According to r2SCAN+rVV10, Ba2SnSbS5 (Cmc21) has a states at the Fermi level per eV per atom of its element (Ba 5d) of 0.068, a states at the Fermi level per eV per atom of its element (Sn 5s) of 0.15, a states at the Fermi level per eV per atom of its element (Sn 5p) of 0.079, a states at the Fermi level per eV per atom of its element (Sb 5s) of 0.005, a states at the Fermi level per eV per atom of its element (Sb 5p) of 0.70 and a states at the Fermi level per eV per atom of its element (S 3p) of 0.10.
According to r2SCAN+rVV10, C₈H₂₂Al₂F₂N₂O₈P₂ (P1̄, No. 2) has a distance to the next valence band of 0.01 eV.
According to r2SCAN meta-GGA, La₅InAl₅ (P6̄m2, No. 187) has a bulk modulus of 56 GPa.
At the HSE06 hybrid DFT level, Li₄Sr₃As₄ (Immm, No. 71) shows a calculated least direct gap of 0.55 eV, a calculated band gap with spin-orbit coupling of 0.28 eV and a calculated least direct gap with spin-orbit coupling of 0.52 eV.
At the r2SCAN meta-GGA level, CaPt₃Ga₂ (P6/mmm, No. 191) shows a shear modulus of 74.5 GPa, a Young's modulus of 192 GPa, a Poisson ratio of 0.29, a density of 11.9 g/cm³, a hydrostatic bulk modulus of 147 GPa and a universal anisotropy index of 0.12.
According to r2SCAN+rVV10, Bi2GeS4 (Pnma) has an elastic constant (C11) of 35.9 GPa, an elastic constant (C12) of 23.2 GPa, an elastic constant (C13) of 3.3 GPa, an elastic constant (C22) of 86.5 GPa, an elastic constant (C23) of 27.4 GPa and an elastic constant (C33) of 44.3 GPa.
According to r2SCAN meta-GGA, Hf₂TiFe (Imm2, No. 44) has a states at the Fermi level of 0.71 per eV per atom.
According to r2SCAN meta-GGA, Ca₂Co₂Ge₂C (C2/m, No. 12) has an elastic constant (C46) of 9.2 GPa.
At the r2SCAN meta-GGA level, Sc5Pt9Ge7 (P-6) shows a formation energy of -1.0 eV/atom.
At the r2SCAN+rVV10 level, Ba4InP4 (P42/nmc) shows a band centre from the Fermi level (filled shells, P 3p) of -0.96 eV.
According to r2SCAN+rVV10, Mo₂TeSe₂S (P3m1, No. 156) has an interband ε2 (0.5 eV) of 0.02, an interband ε2 (0.75 eV) of 0.07, an interband ε2 (1 eV) of 0.26, an interband ε2 (1.25 eV) of 3.1, an interband ε2 (1.5 eV) of 4.9 and an interband ε2 (2 eV) of 9.4.
At the r2SCAN+rVV10 level, CaAgBi₂ (P4/mmm, No. 123) shows a mean Bader basin volume (Ca) of 14.3 Å³, a mean Bader basin volume (Ag) of 24.1 Å³ and a mean Bader basin volume (Bi) of 33.7 Å³.